DFT results

bare Ag(111), ordered monolayer of the alkyne C10H18 (R-C≡CH → RCC* + ½ H2, R = octyl), 3.97 molecules per nm², 2 per cell
functional: r2SCAN+rVV10 on rev-vdW-DF2 geometries
remark: this kind of calculation missed its lab check; such changes were mostly too negative
work function shift ΔΦ on coating: -1.36 eV

clean Au(111), ordered monolayer of the amine C6H7N (R-NH2 → RNH2*, R = phenyl), molecular coverage 4.58 nm⁻², 2 per periodic cell
functional: r2SCAN+rVV10 on rev-vdW-DF2 geometries
remark: this kind of calculation missed its lab check; such changes were mostly too negative; without the herringbone reconstruction; no molecule is bonded to the surface
work function shift ΔΦ on coating: -0.63 eV

unmodified NiAl (110) surface, ordered monolayer of the phosphonic acid C11H25O3P (R-PO(OH)2 → RPO3H* + ½ H2, R = undecyl), molecular coverage 4.33 nm⁻², 1 per periodic cell
functional: r2SCAN+rVV10 on rev-vdW-DF2 geometries
remark: this kind of calculation missed its lab check; such changes were mostly too negative
work function shift ΔΦ on coating: -2.01 eV

bare tetragonal W2N(001), of the β-Mo2N type, ordered monolayer of the thiol C4H10S (R-SH → RS* + ½ H2, R = butyl), 5.46 molecules per nm², 1 per cell
functional: BEEF-vdW on rev-vdW-DF2 geometries
remark: this kind of calculation missed its lab check; such changes were mostly too negative
work function shift ΔΦ on coating: -0.76 eV

uncoated rutile-phase TiO$_2$(110), ordered monolayer of the alcohol C10H5F17O (R-OH → RO* + H*, R = 1H,1H,2H,2H-perfluorodecyl, H* on a surface anion), molecular coverage 3.49 nm⁻², 2 per periodic cell
functional: rev-vdW-DF2
remark: this kind of calculation missed its lab check; sensitive to the slab's thickness; such changes were mostly too negative; protons moved, so the layer isn't quite the equation's product
ΔΦ (vacuum level shift, no band bending): -0.18 eV

clean Rh(111), ordered monolayer of the phosphonic acid C12H11O3P (R-PO(OH)2 → RPO3H* + ½ H2, R = biphenyl-4-yl), molecular coverage 4.02 nm⁻², 2 per periodic cell
functional: rev-vdW-DF2
remark: this kind of calculation missed its lab check; such changes were mostly too negative
work function shift ΔΦ on coating: -1.69 eV

pristine α-Al$_2$O$_3$(1$\bar{1}$02), ordered monolayer of the amine C18H39N (R-NH2 → RNH2*, R = octadecyl), molecular coverage 2.74 nm⁻², 2 per periodic cell
functional: rev-vdW-DF2
remark: this kind of calculation missed its lab check; such changes were mostly too negative
ΔΦ (vacuum level shift, no band bending): -1.83 eV

clean Al(111), ordered monolayer of the thiol C7H8S (R-SH → RS* + ½ H2, R = benzyl), molecular coverage 4.84 nm⁻², 2 per periodic cell
functional: optB88-vdW on rev-vdW-DF2 geometries
remark: this kind of calculation missed its lab check; such changes were mostly too negative; noisy by about 0.05 eV; a thicker slab binds a little more weakly
work function shift ΔΦ on coating: -0.70 eV

bare tetragonal SrTiO3(001), TiO2-ended, ordered monolayer of the carboxylic acid C19H38O2 (R-COOH → RCOO* + H*, R = octadecyl, H* on a surface anion), 4.95 molecules per nm², 3 per cell
functional: r2SCAN+rVV10 on rev-vdW-DF2 geometries
remark: this kind of calculation missed its lab check; such changes were mostly too negative
ΔΦ (vacuum level shift, no band bending): -0.71 eV

unmodified RuO$_2$ (110) surface, ordered monolayer of the carboxylic acid C13H26O2 (R-COOH → RCOO* + H*, R = dodecyl, H* on a surface anion), molecular coverage 5.1 nm⁻², 2 per periodic cell
functional: r2SCAN+rVV10 on rev-vdW-DF2 geometries
remark: this kind of calculation missed its lab check; r2SCAN+rVV10's magnetism here may be an artefact; such changes were mostly too negative; not every molecule is bonded to the surface; protons moved, so the layer isn't quite the equation's product; without spin, though the layer may be magnetic
work function shift ΔΦ on coating: -1.21 eV

bare Cu(110), ordered monolayer of the carboxylic acid C7H6O2 (R-COOH → RCOO* + ½ H2, R = phenyl), 3.19 molecules per nm², 2 per cell
functional: r2SCAN+rVV10 on rev-vdW-DF2 geometries
remark: this kind of calculation missed its lab check; such changes were mostly too negative; a thicker slab binds a little more weakly
work function shift ΔΦ on coating: -0.53 eV

unmodified GaN (10$\bar{1}$0) surface, ordered monolayer of the alcohol C10H5F17O (R-OH → RO* + H*, R = 1H,1H,2H,2H-perfluorodecyl, H* on a surface anion), molecular coverage 2.03 nm⁻², 1 per periodic cell
functional: rev-vdW-DF2
remark: this kind of calculation missed its lab check; such changes were mostly too negative
ΔΦ (vacuum level shift, no band bending): 0.02 eV

bare Ta(110), ordered monolayer of the amine C10H6F17N (R-NH2 → RNH2*, R = 1H,1H,2H,2H-perfluorodecyl), 2.61 molecules per nm², 1 per cell
functional: optB88-vdW on rev-vdW-DF2 geometries
remark: this kind of calculation missed its lab check; such changes were mostly too negative; noisy by about 0.05 eV
work function shift ΔΦ on coating: -1.39 eV

unmodified RuAl (110) surface, ordered monolayer of the carboxylic acid C3H6O2 (R-COOH → RCOO* + ½ H2, R = ethyl), molecular coverage 3.99 nm⁻², 1 per periodic cell
functional: r2SCAN+rVV10 on rev-vdW-DF2 geometries
remark: this kind of calculation missed its lab check; r2SCAN+rVV10's magnetism here may be an artefact; such changes were mostly too negative
work function shift ΔΦ on coating: -1.18 eV

bare wurtzite ZnO(10-10), ordered monolayer of the sulfonic acid C4H10O3S (R-SO3H → RSO3* + H*, R = butyl, H* on a surface anion), 3.98 molecules per nm², 2 per cell
functional: r2SCAN+rVV10 on rev-vdW-DF2 geometries
remark: this kind of calculation missed its lab check; such changes were mostly too negative
ΔΦ (vacuum level shift, no band bending): -0.57 eV

clean Mo(110), ordered monolayer of the alcohol C4H10O (R-OH → RO* + ½ H2, R = butyl), molecular coverage 3.58 nm⁻², 1 per periodic cell
functional: optB88-vdW on rev-vdW-DF2 geometries
remark: this kind of calculation missed its lab check; such changes were mostly too negative; noisy by about 0.05 eV
work function shift ΔΦ on coating: -1.67 eV